RPBE on rescaled PBEsol geometries predicts that adsorbed Br* on the (110) facet of molybdenum (#229) (surface: vicinal (5 4 -1) (no reconstruction), step-edge direction: [1-11], terrace width: 11.5 Å, coverage: 1 Br per 8.1 Å of step) (remark: the same calculation in r2SCAN+rVV10 missed its lab check) has a step-edge binding energy Eb (most favourable terrace site to most favourable step site, positive for attraction to the step) of 0.36 eV, a ΔE_step per unit step length (Br, terrace → step) of -44 meV/Å, a log₁₀(θ_step/θ_terrace) for the most favorable step and terrace sites in the dilute Boltzmann limit at 25 °C of 6.1, a log₁₀(θ_step/θ_terrace) for the most favorable step and terrace sites in the dilute Boltzmann limit at 200 °C of 3.9 and a log₁₀(θ_step/θ_terrace) for the most favorable step and terrace sites in the dilute Boltzmann limit at 400 °C of 2.7.
HSE06 on r2SCAN geometries predicts that an O atom (bonded to 3 In and 1 Zn; 2.99 Å from the defect) at an O vacancy with one H 3.1 Å away (charge -1; as H on metal; the missing O was bonded to 3 In; the metals nearest to the vacant site are In at 1.5 Å, In at 2.1 Å, In at 2.4 Å, Zn at 2.4 Å and In at 3.6 Å) in a-InZnO (In:Zn = 2:1) (remark: such values missed their lab check; a learned potential made the glass; it may ionize in a larger cell; metals trap two of the electrons, and in HSE06 such forms are almost never as stable as charge +1; includes a lasting rearrangement of the glass) has a C_Q(¹⁷O) of 2.34 MHz.
PBEsol on HSE06 geometries gives an O vacancy with added H (charge +3; 4.7 Å into the amorphous Al2O3 from the interface; nearest its centre are H at 0.0 Å, O at 1.0 Å and O at 2.1 Å) in a stack of amorphous In3GaZn2O8 capped with amorphous Al2O3 (remark: atoms' shifts narrowly missed their lab check; one small model of the interface; includes a wider rearrangement of the stack; atoms move off their sites; the passivant doesn't stay bonded at the defect) an initial-state Al 2p XPS shift produced by the defect at a single atomic site 3.3 Å from its center of 0.54 eV, an initial-state Al 2p XPS shift produced by the defect at a single atomic site 3.4 Å from its center of 0.39 eV and an initial-state O 1s XPS shift produced by the defect at a single atomic site 3.4 Å from its center of 0.38 eV.
r2SCAN+rVV10 predicts that a shorted capacitor of tetragonal (P4mm) BaTiO3 (001) on SrO-ended SrRuO3(001) and under Au(001) (17 cation planes thick, ending in TiO2, cubic perovskite SrRuO3 and fcc Au strained to fit the film, abrupt single-domain model, polarized away from the top interface, reached by spontaneous reversal from the opposite polarity) (remark: not checked against measurements; sensitive to the k-mesh; a band edge is near the Fermi level in r2SCAN+rVV10, so carriers may spill into the film) has an electric displacement at the centre of the film of 33.3 μC/cm².
r2SCAN gives N_O near the a-Al2O3/a-InGa3Zn2O8 interface (depth in a-InGa3Zn2O8 = 0.2 Å, relative to interface 1) (remark: one site in one model; the glass itself may hold the carrier; the same calculation in HSE06 missed its lab check) a defect level (0/-1) above EV of a-InGa3Zn2O8 of 1.59 eV.
r2SCAN+rVV10 predicts that ZnEt2 adsorbed on GaN(10-10), with one F on each top Ga and one H on each top N (not dissociated, surface concentration 1.01E14 cm-2) has a shortest bond from adsorbate Zn to surface F of 2.47 Å and a largest change in Zn–C bond distance upon adsorption of 0.021 Å.
PBEsol (partly with r2SCAN force constants) + T-matrix and Boltzmann transport gives iron at an interstitial site in rutile stannic oxide (#136) (defect conc. 1E20/cm3, q = +2, 4 unpaired e⁻, excl. free-carrier scattering) (remark: the same calculation in r2SCAN missed its lab check on dopants that give free carriers; the defect's scattering is probably a little low; leaves out scattering by the defect's spin or reorientation) an average rate of phonon scattering by defects at 1.5 THz of 4.1 ns⁻¹, an average rate of phonon scattering by defects at 2 THz of 21 ns⁻¹, an average rate of phonon scattering by defects at 3 THz of 100 ns⁻¹, an average rate of phonon scattering by defects at 4 THz of 120 ns⁻¹, an average rate of phonon scattering by defects at 6 THz of 120 ns⁻¹ and an average rate of phonon scattering by defects at 8 THz of 160 ns⁻¹.
HSE06 gives tin on the tellurium site in α-arsenic tritelluride (#12) (4i site, CN = 3 (As), mean d = 2.80 Å) an off-center distance of the Sn dopant, charge state -2 of 0.43 Å.
LAK on r2SCAN geometries predicts that an O atom (bonded to 3 Ga; 2.73 Å from the defect) at an O vacancy (charge +2; the missing O was bonded to 3 Ga; nearest metals Ga at 1.8 Å, Ga at 2.3 Å, Ga at 2.4 Å, Ga at 2.5 Å and In at 3.5 Å) in a-InGaO (In:Ga = 1:5) (remark: such values missed their lab check; a learned potential made the glass) has a C_Q(¹⁷O) of 5.72 MHz.
RPBE//rev-vdW-DF2 predicts that the MoCl4 adsorbate on a tetragonal MoSi2(112) slab with Si termination and a pre-existing I adlayer of 5.6 atoms nm⁻² (A = 1.24 nm²) (remark: the same calculation in rev-vdW-DF2 missed its lab check on clean surfaces; the surface itself rearranges; the layer rearranges into a higher form than its reference, and a lower one may exist; it may split as it lands; the search may have missed a lower arrangement of the layer) has a shift in adsorption energy vs. the clean surface (positive if weaker) of 3.36 eV.
ωB97M-V/C-PCM//B3LYP-D4 gives the aqueous cleavage of the Ge-Si bond of Ge(SiH3)2(OH)-SiH3 (a cluster model of SiGe) by water (helped by H3PO4) (3 further explicit waters, etchant at 1 mol/L, direct path with no adduct) (remark: this method missed its lab check) a Gibbs free energy of the reactant complex relative to the separated reactants at 25 °C of 24.4 kJ mol⁻¹, a G_rel of the TS (Ge–O formation + Ge–Si scission + 2 H transfers, 25 °C, zero at isolated reactants) of 181.6 kJ mol⁻¹ and a free energy of the product complex with respect to the isolated reactants at 25 °C of 7.0 kJ mol⁻¹.
B3LYP-D4/C-PCM with no outer waters gives the aqueous [Hf(C6H5O)(OH)5]²⁻ ion (octahedral, singlet, ligand bound by 1 phenolic O; ligand, in any protonation state: phenolate) a bond length r(O-H) at the H bearing the most positive charge of 0.966 Å, an E_ZPE of 403.1 kJ mol⁻¹ and a ligancy of Hf of 6.
LAK ΔSCF on r2SCAN geometries predicts that an N atom (bonded to 4 Ti at 1.98 to 2.09 Å; 2.2 Å from the defect's centre; in the electrode's outer plane) at a Ti vacancy (in the electrode's outer plane) in a stack of TiN(001)/amorphous HfO2/TiN(001) (remark: atoms' shifts narrowly missed their lab check; one small model of the interface; the stack has a lower, rebuilt form) has a N 1s CEBE (zero at EF, scale calibrated to one measured line) of 395.90 eV and a N 1s core-level shift relative to the mean binding energy inside the defect-free electrode of -1.16 eV.
RPBE predicts that niobium trialuminide (#139) (D022 structure, shear on the (001) plane in the [110] direction, remaining stresses relaxed to zero) (remark: not checked against measurements; in r2SCAN an instability sets in before the peak) has a shear strain (engineering) at peak stress of 24.5 %.
r2SCAN on HSE06 geometries predicts that Hg on Ge's site in rutile GeO2 (P42/mnm) (charge -1, spin 1/2, about D2h symmetry) has a total spin population on the Ge atoms of -0.01 electrons, a total spin population on the Hg atoms of 0.30 electrons and a total spin population on the O atoms of 0.71 electrons.
LDA predicts that polar o-Hf0.5Zr0.5O2 co-doped on the cation sublattice with Sr (3.12%) and Ta (6.25%) (zero stress, single Zr15Hf14Ta2SrO64 SQS, homogeneous polarization switching via Pbcm, O ions crossing the cation planes) (remark: the same calculation in r2SCAN+rVV10 missed its lab check; real films switch at far lower fields) has a forward-switching intrinsic Ec, from the steepest gradient of the energy–polarization path of 17.4 MV/cm and an intrinsic Ec from the steepest slope of the path (backward) of 17.9 MV/cm.
r2SCAN predicts that an O atom (bonded to 2 In and 2 Ga; 3.62 Å from the defect) at an O vacancy holding one H (charge +1; as H on metal; the missing O was bonded to 4 In; nearest metals In at 1.9 Å, In at 2.3 Å, In at 2.6 Å, In at 2.8 Å and In at 3.3 Å) in amorphous In-Ga oxide (In:Ga = 3:1) (remark: not checked against measurements; a learned potential made the glass; without the cell's charged background, about 0.2 eV higher per unit of positive charge; with the core hole its sign may differ) has an initial-state oxygen 1s core-electron binding energy minus its mean value in the film without defects of 0.93 eV and an O 1s BE shift (initial state only, same atom, defective minus pristine) of 0.02 eV.
ωB97X-D3(BJ) predicts that the gas-phase protolysis transition state [HfI4···(CH3)2NNH2]‡ leading to Hf(CH3N(CH3)NH)I3 + HI (step 2 of 2 on the singlet surface) has a r_Hf–I (bond cleaved in the reaction) of 4.72 Å, a Mayer bond order for the hafnium–iodine bond that undergoes cleavage in the reaction of 0.03, a r_H–N (bond cleaved in the reaction) of 1.44 Å, a Mayer bond order for the hydrogen–nitrogen bond that undergoes cleavage in the reaction of 0.25, a d(Hf–N) for the bond formed by the reaction of 2.11 Å and a Mayer bond order for the hafnium–nitrogen bond established in the course of the reaction of 1.29.
r2SCAN molecular dynamics gives one impact of a neutral 75 eV Ar atom on Si(100)-(2×1), with one Cl on each dimer atom (incident along the normal, aimed at a point 0.1 Å from the highest Si atom, on a line that passes 0.75 Å from Cl 1.9 Å above the top and 0.10 Å from Si at the top, slab at 0 K, depths below the host's highest atom, negative above it) (remark: one trajectory, not a mean) a lattice kinetic energy of the slab at time 19.6 fs of 26.94 eV, a lattice kinetic energy of the slab at time 24.5 fs of 38.28 eV, a lattice kinetic energy of the slab at time 63.1 fs of 49.45 eV, a lattice kinetic energy of the slab at time 176 fs of 14.98 eV, a lattice kinetic energy of the slab at time 296 fs of 14.81 eV and a lattice kinetic energy of the slab at time 392 fs of 16.85 eV.
HSE06 ΔSCF on r2SCAN geometries gives an O atom (of a hydroxyl; neighbours Ga at 1.88 Å (which has 5 O), Zn at 2.01 Å (3 O); H at 0.969 Å; 0.97 Å from the defect) at interstitial H (charge -1; as a hydroxyl; nearest metals Ga at 2.4 Å, Zn at 2.5 Å, Zn at 3.1 Å, Ga at 3.1 Å and Zn at 3.2 Å) in a-GaZnO (Ga:Zn = 2:1) (remark: a learned potential made the glass; it may ionize in a larger cell; metals trap two of the electrons; without the cell's charged background, about 0.2 eV higher per unit of positive charge) a ΔEB(O 1s) with respect to the pristine-film O average of 0.56 eV.
PBEsol ΔSCF on HSE06 geometries gives a Si atom (bonded to 4 O at 1.57 to 1.68 Å; 2.8 Å from the defect's centre; 1.0 Å into the amorphous SiO2 from the interface) at an O vacancy with added F (charge +1; 0.4 Å into the orthorhombic Hf0.5Zr0.5O2 from the interface) in a stack of orthorhombic Hf0.5Zr0.5O2(100) on amorphous SiO2 (remark: atoms' shifts narrowly missed their lab check; one small model of the interface; the alloy is an ordered stand-in; the frozen core made Si's shifts 12% too large in test molecules) a Si 2p binding energy shift with respect to the same atom without the defect of 0.51 eV, an initial-state component of the Si 2p CLS vs. the same atom in the defect-free cell of 0.41 eV and a Si 2p chemical shift due to final-state effects, relative to the same atom in the defect-free system of 0.10 eV.
PBE0-D3(BJ)/SMD//B3LYP-D4 predicts that F⁻-induced cleavage of the Si-C bond of SiF3-C6H5 in water (cluster model of an as-deposited or plasma-treated low-k film) (3 extra explicit H2O, [etchant] = 1 M, associative alternative to the lowest pathway found) (remark: this method missed its lab check; rough, as a constrained structure stands in for a saddle) has a ΔG‡ at 25 °C (maximum rise in G from the reactants or any prior minimum) of 116.1 kJ mol⁻¹.
ωB97X-D3(BJ) gives the reactant complex of the gas-phase ligand exchange CuI + BCl3 → CuCl + BCl2I (singlet) a r_Cu–I (bond cleaved in the reaction) of 2.37 Å, a Mayer bond order for the copper–iodine bond that undergoes cleavage in the reaction of 1.06, a r_B–Cl (bond cleaved in the reaction) of 1.78 Å, a Mayer bond order for the boron–chlorine bond that undergoes cleavage in the reaction of 1.13, a d(Cu–Cl) for the bond formed by the reaction of 2.27 Å and a Mayer bond order for the copper–chlorine bond established in the course of the reaction of 0.43.
ωB97M-V//r2SCAN+rVV10 predicts that the reaction Y* + 3 HCl(g) + 2 N2H4(g) → Y vacancy holding 3 H + YCl3(N2H4)2(g) at a top Y atom (originally bonded to 5 O) on bare bixbyite Y2O3(111) (1.94 nm² cell) (remark: not checked against measurements) has a ΔE_overall per atom removed of -3.02 eV.